Simulation summary

## Zr3Ni6P5 (No. 59)
r2SCAN results
n(Zr 4d) per atom summed over filled states: 3.2
centroid of the occupied Zr 4d PDOS (E_F = 0): -3.17 eV
n(Ni 3d) per atom summed over filled states: 8.9
centroid of the occupied Ni 3d PDOS (E_F = 0): -2.61 eV
n(P 3p) per atom summed over filled states: 3.8
centroid of the occupied P 3p PDOS (E_F = 0): -5.14 eV

## Zr4NbPd3 (P4/mmm)
r2SCAN results
mean atomic volume: 18.9 Å³/atom

## Sc3MgZn8 (No. 160)
r2SCAN results
formation enthalpy: -0.34 eV atom⁻¹

## V7Fe (No. 139)
r2SCAN results
magnetization M: 0.00 Bohr magnetons per atom